DFT results

At the rev-vdW-DF2 level, the elementary step Ir(CH2CH)(C2H4)(acac)* → Ir(CH2CH)(C2H4)* + acac* over the Ir(100) slab (acac: acetylacetonate) (remark: this method missed its lab check; the saddle has no imaginary mode on a rigid slab; the barrier may be too low, as DFT didn't follow the whole path) shows an energy barrier for the surface reaction from the adsorbed initial state of 0.68 eV. According to r2SCAN+rVV10//rev-vdW-DF2, splitting of HCOOH* into HCO* and OH* on the (110) face of molybdenum with preadsorbed oxygen at 6.2 × 10¹⁴ cm⁻² (periodic surface cell of 1.12 square nanometres) (remark: the same calculation in rev-vdW-DF2 missed its lab check on clean surfaces' barriers; the layer rearranges into a higher form than its reference, and a lower one may exist) has an energy barrier for the surface reaction from the adsorbed initial state of 0.37 eV, a reverse E_a relative to isolated adsorbed products of 1.85 eV and an E_TS(covered) − E_TS(clean), both relative to the gas phase of 0.49 eV. At the optB88-vdW//rev-vdW-DF2 level, HCOO* → HCO* + O* on Rh(100) (remark: the same calculation in rev-vdW-DF2 missed its lab check) shows an energy barrier for the surface reaction from the adsorbed initial state of 0.92 eV. According to r2SCAN+rVV10//rev-vdW-DF2, the reaction NH3* → NH2* + H* on Ru(0001) precovered with 9.8 CO per nm² (1.02 nm² cell) (remark: the same calculation in rev-vdW-DF2 missed its lab check on clean surfaces' barriers) has an energy barrier for the surface reaction from the adsorbed initial state of 1.79 eV, a reverse E_a relative to isolated adsorbed products of 1.33 eV and an E_TS(covered) − E_TS(clean), both relative to the gas phase of 0.02 eV. At the rev-vdW-DF2 level, the reaction Ti(cyclo[CCHCHCHCHCH])* → Ti* + cyclo[CCHCHCHCHCH]* on Si/Ti-terminated C54-TiSi2(131) (axes a < b < c) (remark: this method missed its lab check) shows an energy barrier for the surface reaction from the adsorbed initial state of 1.70 eV. At the RPBE//rev-vdW-DF2 level, the reaction Ta(NH3)Cp2* → Ta(NH3)(Cp)* + (Cp)* on N-terminated ε-TaN(10-11) (remark: a much lower path may exist; an earlier saddle may be higher; only an estimate, as no saddle converged) shows an energy barrier for the surface reaction from the adsorbed initial state of 0.37 eV. According to optB88-vdW//rev-vdW-DF2, the reaction AlH2(hfac)* → AlH(hfac)* + H* on Al/Cu-terminated θ-CuAl2(101) (hfac: hexafluoroacetylacetonate) (remark: the same calculation in rev-vdW-DF2 missed its lab check; the barrier may be too low, as DFT didn't follow the whole path) has an energy barrier for the surface reaction from the adsorbed initial state of 0.48 eV and a transition-state energy relative to the gas-phase reactant of -1.69 eV. According to RPBE//rev-vdW-DF2, the dissociation of adsorbed CHCOH into adsorbed CCOH and H on the Al/Ru-terminated RuAl(110) surface has an energy barrier for the surface reaction from the adsorbed initial state of 0.85 eV and a transition-state energy relative to the gas-phase reactant of -1.72 eV. At the RPBE//rev-vdW-DF2 level, fluorine transfer to the surface (WOF4* → WOF3* + F*) on tetragonal WSi2(112) with Si termination and an initial Si adatom density of 14.5 nm⁻² (periodic surface cell of 1.24 square nanometres) (remark: an adsorbed state may be short-lived; the search may have missed a lower arrangement of the layer) shows an energy barrier for the surface reaction from the adsorbed initial state of 0.53 eV. At the RPBE//rev-vdW-DF2 level, Hf(NH3)Br(a) → HfBr(a) + NH3(a), HfN(100), Hf/N termination shows an energy barrier for the surface reaction from the adsorbed initial state of 0.94 eV. At the RPBE//rev-vdW-DF2 level, the reaction SiFI3* → SiI3* + F* on Co/Si-terminated CoSi2(110) (remark: the path may rise further; only an estimate, as no saddle converged; further bonds break past the saddle; the reactant is unbound in this method, so this means little; the top lies below the separated reactants or products) shows an energy barrier for the surface reaction from the adsorbed initial state of -0.02 eV. At the optB88-vdW//rev-vdW-DF2 level, the dissociation of adsorbed Al(CH2CHCH2)(CH3) into adsorbed Al(CH2CHCH2) and CH3 on the Al-terminated Ni2Al3(10-11) surface (remark: the same calculation in rev-vdW-DF2 missed its lab check; the barrier may be too low, as DFT didn't follow the whole path) shows an energy barrier for the surface reaction from the adsorbed initial state of 0.62 eV. At the r2SCAN+rVV10//rev-vdW-DF2 level, CH3CHO* → CH3CO* + H* on Pt(111) (remark: the same calculation in rev-vdW-DF2 missed its lab check) shows an energy barrier for the surface reaction from the adsorbed initial state of 0.14 eV and a transition-state energy relative to the gas-phase reactant of -0.78 eV. According to optB88-vdW//rev-vdW-DF2, the reaction Cu(CF2C(O)CHC(CF3)O)(hfac)* → Cu(CF2C(O)CHC(CF3)O)* + hfac* on Al/Cu-terminated η2-CuAl(001) (axes b < c < a) (hfac: hexafluoroacetylacetonate) (remark: the same calculation in rev-vdW-DF2 missed its lab check; only an estimate, as no saddle converged; further bonds break past the saddle) has an energy barrier for the surface reaction from the adsorbed initial state of 0.34 eV. At the rev-vdW-DF2 level, SiH4* → SiH3* + H* on Br-precovered, Si-terminated tetragonal MoSi2(112) (6.5 Br/nm²) (periodic surface cell of 1.24 square nanometres) (remark: this method missed its lab check on clean surfaces' barriers; the surface itself rearranges; the layer has a lower arrangement that the search missed; the layer rearranges into a higher form than its reference, and a lower one may exist) shows an energy barrier for the surface reaction from the adsorbed initial state of 0.57 eV. At the optB88-vdW//rev-vdW-DF2 level, the dissociation of adsorbed Ni(PF3)3 into adsorbed Ni(PF3)2 and PF3 on the Al-terminated NiAl(100) surface (remark: the same calculation in rev-vdW-DF2 missed its lab check; only an estimate, as no saddle converged) shows an energy barrier for the surface reaction from the adsorbed initial state of 0.64 eV.